V3Ru2 (P4/mmm); DFT-r2SCAN; electronic DOS in a window of about ±0.2 eV centered on the Fermi energy 1.026 states/eV per atom
LaPtAu2 (C2/c); vdW-DF3-opt1; electronic DOS in a window of about ±0.2 eV centered on the Fermi energy 0.427 states/eV per atom
LiHfPd2 (Fm-3m), at the lattice parameters of MgHfPd2; DFT-PBEsol; electronic DOS in a window of about ±0.2 eV centered on the Fermi energy 0.618 states/eV per atom; average band velocity magnitude at EF 5.780 10⁵ m/s; Voigt–Reuss–Hill shear modulus 17.13 GPa; E_Hill 48.52 GPa; single-crystal elastic constant C11 106.0 GPa; single-crystal elastic constant C12 92.23 GPa
RhSn2 (I4/mcm), -1% equibiaxial strain in (001); MGGAC; electronic DOS in a window of about ±0.2 eV centered on the Fermi energy 0.379 states/eV per atom
NbW8 (I4/mmm); DFT-r2SCAN; electronic DOS in a window of about ±0.2 eV centered on the Fermi energy 0.369 states/eV per atom
La6Al2NO (Fm-3m); DFT-HSE06 (remark: doubtful); electronic DOS in a window of about ±0.2 eV centered on the Fermi energy 0.362 states/eV per atom
Sn3Ga (Pm-3m); HISS; electronic DOS in a window of about ±0.2 eV centered on the Fermi energy 0.472 states/eV per atom; single-crystal elastic constant C11 43.83 GPa; single-crystal elastic constant C12 55.00 GPa; single-crystal elastic constant C44 9.19 GPa
α-Fe2O3; DFT-PBEsol; electronic DOS in a window of about ±0.2 eV centered on the Fermi energy 0.799 states/eV per atom; near-EF spin polarization -98.01 %; maximum local spin moment 0.933 μ_B [observed: ordered moment 5 μB (α, corundum, for Fe, approximate, neutron diffraction)]
Ta2CoPt2CuAl2 (P-4m2); N12; electronic DOS in a window of about ±0.2 eV centered on the Fermi energy 0.640 states/eV per atom; near-EF spin polarization -45.11 %; maximum local spin moment 0.932 μ_B
Nb7Sn (I4/mmm); DFT-PBEsol; electronic DOS in a window of about ±0.2 eV centered on the Fermi energy 1.171 states/eV per atom
Zr4N5 (I4/m), -0.8% equibiaxial strain in (001); DFT-r2SCAN; electronic DOS in a window of about ±0.2 eV centered on the Fermi energy 0.185 states/eV per atom; strain energy 1.918 meV per atom; average in-plane stress (σxx + σyy)/2 (tensile > 0) -2.706 GPa
AgCu4NiSn2 (Pm), (010)-plane biaxial strain: +2%, cell clamped out of plane; BLYP; electronic DOS in a window of about ±0.2 eV centered on the Fermi energy 0.389 states/eV per atom
MgLuCu2 (Amm2); r2SCAN-L; electronic DOS in a window of about ±0.2 eV centered on the Fermi energy 0.578 states/eV per atom; average band velocity magnitude at EF 4.972 10⁵ m/s
CaRh2O6 (P-31m), at the lattice parameters of SrRh2O6; DFT-PBEsol; electronic DOS in a window of about ±0.2 eV centered on the Fermi energy 0.821 states/eV per atom; near-EF spin polarization 38.64 %; maximum local spin moment 0.465 μ_B
Hf3VFe4 (P4/mmm); DFT-PBEsol; electronic DOS in a window of about ±0.2 eV centered on the Fermi energy 0.701 states/eV per atom; near-EF spin polarization 50.24 %; maximum local spin moment 0.702 μ_B; magnetocrystalline anisotropy energy (positive for an easy axis) 0.009 meV per atom; uniaxial magnetocrystalline anisotropy constant Ku (positive for easy axis) 0.109 MJ/m³; orbital moment m_orb of the most strongly magnetic element 0.009 μ_B
FePd4Ni4 (C2/m), +1% equibiaxial strain in (100); DFT-PBEsol; electronic DOS in a window of about ±0.2 eV centered on the Fermi energy 1.158 states/eV per atom; near-EF spin polarization -72.47 %; maximum local spin moment 3.142 μ_B; strain energy 2.976 meV per atom; average in-plane stress (σxx + σyy)/2 (tensile > 0) 3.627 GPa